{"formula": "Cu4Zn5Si", "sg": "C2/m", "xc": "r2SCAN", "Cu–Si nearest-neighbor distance [Å]": 2.39, "Cu–Zn nearest-neighbor distance [Å]": 2.47}
{"formula": "NiAlCrO4", "sg": "P41", "xc": "r2SCAN+U", "electron density-of-states effective mass [m_0]": 7.8, "conduction-band effective DOS at 300 K [cm⁻³]": 5.5e+20, "gap to the next-higher conduction band in the same spin channel [eV]": 0.00, "energy of the opposite-spin conduction band minimum above the CBM [eV]": 1.27, "hole effective mass mp* [m_0]": 11, "density of states effective mass of holes [m_0]": 13}
{"formula": "Sc4CoRh", "sg": "C2/c", "xc": "r2SCAN", "logarithmic volume derivative of the magnetic moment": 2.21, "B [GPa]": 76.4}
{"formula": "orthorhombic Pd2IrMg8", "sg": "Immm", "xc": "r2SCAN", "theoretical band-gap energy [eV]": 0.00}
{"formula": "PdCu2Au2Zn2", "sg": "C2/m", "xc": "r2SCAN", "Pd 4d partial density of states at the Fermi level per eV per Pd atom": 0.18, "Cu 3d partial density of states at the Fermi level per eV per Cu atom": 0.095, "Au 5d partial density of states at the Fermi level per eV per Au atom": 0.079, "Zn 3d partial density of states at the Fermi level per eV per Zn atom": 0.007}
{"formula": "tetragonal CuRh5Sc2B2", "sg": "P4/mbm", "xc": "r2SCAN", "Sc 3d PDOS per atom integrated over occupied states": 1.7, "Sc 3d-band center vs. EF (occupied states) [eV]": -2.89, "Rh 4d PDOS per atom integrated over occupied states": 8.3, "Rh 4d-band center vs. EF (occupied states) [eV]": -3.04, "Cu 3d PDOS per atom integrated over occupied states": 9.7, "Cu 3d-band center vs. EF (occupied states) [eV]": -2.44}
{"formula": "trigonal IrRuAlO6", "sg": "P-31c", "xc": "r2SCAN", "elastic shear modulus [GPa]": 134, "tensile modulus [GPa]": 341, "Poisson's coefficient ν": 0.27, "theoretical density [g cm⁻³]": 7.86, "B [GPa]": 247, "elastic anisotropy index Aᵁ": 0.59}
{"formula": "orthorhombic Mn3Mg2O8", "sg": "Pmn21", "xc": "r2SCAN+U shifted to the HSE06 gap", "refractive index extrapolated to infinite wavelength": 2.23, "optical dielectric constant": 4.99, "n(589 nm)": 2.34, "optical birefringence (λ → ∞)": 0.207, "double refraction for 589 nm light": 0.236, "Abbe number Vd": 16}
{"formula": "rhombohedral AgCu2RhSc4", "sg": "R-3m", "xc": "r2SCAN", "450 nm reflectance [%]": 31, "550 nm reflectance [%]": 36, "633 nm reflectance [%]": 52, "650 nm reflectance [%]": 54}
{"formula": "monoclinic Np2UK2Se6", "sg": "C2/m", "xc": "r2SCAN+rVV10 shifted to the HSE06 gap", "RI at 589 nm (vibration direction 28° from a)": 3.16, "refractive index n for 589 nm light polarised normal to (001)": 2.18, "n (λ = 589 nm, E at 28° to b)": 2.64}
{"formula": "orthorhombic Ga2AgCa3", "sg": "Cmmm", "xc": "r2SCAN", "Ca–Ga nearest-neighbor distance [Å]": 3.15, "Ca–Ag nearest-neighbor distance [Å]": 3.17}
{"formula": "trigonal AlGaAg2O4", "sg": "P-3m1", "xc": "r2SCAN", "Pugh ratio (K/G)": 3.05, "longitudinal elastic wave velocity (vl) [km/s]": 5.94, "transverse sound velocity [km/s]": 2.84, "average sound speed v_avg [km/s]": 3.19, "characteristic Debye temperature Θ [K]": 421, "κL,min [W/(m K)]": 1.3}
{"formula": "orthorhombic PuBrCl3", "sg": "Cmcm", "xc": "r2SCAN+rVV10", "magnetic moment on the plutonium atom [μB]": 3.91, "magnetic moment on the bromine atom [μB]": -0.10}
{"formula": "triclinic UK2Cl4F2", "sg": "P-1", "xc": "HSE06", "theoretical band-gap energy [eV]": 3.59}
{"formula": "L12 AlTi3", "xc": "r2SCAN", "stiffness coefficient c11 [GPa]": 160, "stiffness coefficient c12 [GPa]": 83.1, "stiffness coefficient c44 [GPa]": 98.1}
{"formula": "Y2PdS", "sg": "Cmcm", "xc": "r2SCAN", "resistivity–mean free path product along the worst axis [×10⁻¹⁶ Ω m²]": 63.6}
{"formula": "orthorhombic IrMnCuS4", "sg": "Imma", "xc": "r2SCAN", "total magnetic moment per atom [μB per atom]": 0.43}
{"formula": "rhombohedral CuPdMn2Sb2", "sg": "R3m", "xc": "r2SCAN + spin-orbit coupling", "magnetocrystalline anisotropy constant [MJ/m³]": 0.22, "magnetocrystalline anisotropy energy [meV per magnetic atom]": 0.081, "magnetocrystalline anisotropy field μ₀H_A [T]": 0.62, "magnetic hardness parameter √(K/(μ₀M_s²))": 0.58, "upper bound on (BH)_max [kJ/m³]": 163, "spin-only saturation magnetization μ₀M_s [T]": 0.90}
{"formula": "monoclinic ZnY4PSe2", "sg": "P2/m", "xc": "r2SCAN", "Y 4d PDOS per atom integrated over occupied states": 2.2, "Y 4d-band center vs. EF (occupied states) [eV]": -2.58, "Zn 3d PDOS per atom integrated over occupied states": 9.9, "Zn 3d-band center vs. EF (occupied states) [eV]": -7.22, "P 3p PDOS per atom integrated over occupied states": 4.0, "P 3p-band center vs. EF (occupied states) [eV]": -2.98}
{"formula": "orthorhombic La2NTe", "sg": "Cccm", "xc": "r2SCAN+rVV10", "mean Bader effective charge QB of La [e]": 1.55, "mean Bader effective charge QB of N [e]": -1.67, "mean Bader effective charge QB of Te [e]": -1.31}
{"formula": "TeO3", "sg": "C2/m", "xc": "r2SCAN+rVV10", "conduction-band effective mass [m_0]": 0.46}
{"formula": "monoclinic In3Na2KCl6", "sg": "C2/m", "xc": "HSE06", "theoretical direct band gap [eV]": 3.50, "theoretical SOC-corrected band gap [eV]": 3.37}
{"formula": "tetragonal Pt4Ca2Ge3Si", "sg": "P-4m2", "xc": "r2SCAN", "remark": "elastically unstable", "theoretical density [g cm⁻³]": 9.97}
{"formula": "rhombohedral Ta3NpTl2O12", "sg": "R-3m", "xc": "r2SCAN shifted to the HSE06 gap + spin-orbit coupling", "theoretical absorption threshold measured from the band-gap energy [eV]": 0.36, "photon energy at which the direct absorption coefficient reaches 10 μm⁻¹ [eV]": 3.87, "589 nm absorption coefficient due to k-conserving transitions [per μm]": 0.00, "ideal solar cell efficiency for a 0.5 μm thick absorber with direct absorption only [%]": 9.2}